DFT results

PBE+U predicts that Na₃CrCo₂O₆ (C2/m, no. 12) has an E_form of -1.8 eV/atom.

MACE-MPA-0 (machine-learned potential) predicts that ZrIn₃N₄ (Pm-3m, no. 221) has an E_form of -0.1 eV/atom.

DFT-r2SCAN predicts that Sn₃MoSe₄Te₄ (P3m1, no. 156) (remark: doubtful: it includes the strain energy of another functional's geometry) has an E_form of -0.1 eV/atom.

r2SCAN+D3(BJ) predicts that Hf₂Mo₂S₃Te₅ (Pm, no. 6) has an E_form of -0.7 eV/atom.

PET-OMAD-S (machine-learned potential) predicts that TaMo2 (I4/mmm) has an E_form of -0.1 eV/atom.

DFT (LDA) predicts that AuYS₂ (P3m1, no. 156) (remark: doubtful: it includes the strain energy of another functional's geometry) has an E_form of -1.2 eV/atom.

DFT-PBE gives TiSi₃O₈ (Cmmm, no. 65) (remark: doubtful: it includes the strain energy of another functional's geometry) an E_form of -2.6 eV/atom.

DFT-PBE predicts that Ga₂AlAsSb₂ (Imm2, no. 44) (remark: doubtful: it includes the strain energy of another functional's geometry) has an E_form of -0.2 eV/atom.

DFT-PBE gives In₈P₇As (Cm, no. 8) (remark: doubtful: it includes the strain energy of another functional's geometry) an E_form of -0.1 eV/atom.

Experiment gives AlCu (C2/m) a formation enthalpy of -9.5 kcal/mol (298 K). DFT (LDA) gives AlCu (Pm-3m, no. 221) (remark: doubtful: it includes the strain energy of another functional's geometry) an E_form of -0.2 eV/atom.

DFT-PBE gives Tm₁₂Fe₂Pb₃ (I4/mmm, no. 139) an E_form of -0.2 eV/atom.

DFT-PBE predicts that CoPtPdZn (Pmm2, no. 25) has an E_form of -0.2 eV/atom.

r2SCAN+rVV10 predicts that HfMoS₄ (P-6m2, no. 187) has an E_form of -1.3 eV/atom.

DFT-r2SCAN predicts that TaMoN₂Br₂ (P-6m2, no. 187) (remark: doubtful: it includes the strain energy of another functional's geometry) has an E_form of -0.1 eV/atom.

DFT (LDA) predicts that RbSbF₆ (R-3, no. 148) has an E_form of -2.6 eV/atom.

DFT-r2SCAN gives MgZn₃O₄ (P3m1, no. 156) an E_form of -1.9 eV/atom.

SCAN predicts that PbSi₃C₂Ge₂ (Cmm2, no. 35) (remark: doubtful: it includes the strain energy of another functional's geometry) has an E_form of 0.4 eV/atom.

TPSS gives HfZr₂N₃ (C2/m, no. 12) (remark: doubtful: it includes the strain energy of another functional's geometry) an E_form of -1.9 eV/atom.

DFT-PBE gives K₃Mn₂Tl (Cmce, no. 64) an E_form of 0.5 eV/atom.

DFT (LDA) predicts that In₂Mn₂N₃Cl₃ (P-6m2, no. 187) (remark: doubtful: it includes the strain energy of another functional's geometry) has an E_form of -0.3 eV/atom.

SevenNet-0 (machine-learned potential) predicts that Pb₄Se₃Te (P4mm, no. 99) (remark: doubtful: it includes the strain energy of another functional's geometry) has an E_form of -0.5 eV/atom.

MACE-MPA-0 (machine-learned potential) predicts that Pb₄SSe₂Te (Cm, no. 8) has an E_form of -0.5 eV/atom.

DFT-PBE gives Al₂Ga₂SiO₈ (C2/m, no. 12) (remark: doubtful: it includes the strain energy of another functional's geometry) an E_form of -2.4 eV/atom.

DFT-r2SCAN predicts that MgSc₂S₄ (Fd-3m, no. 227) (I41/amd before relaxation) has an E_form of -2.1 eV/atom.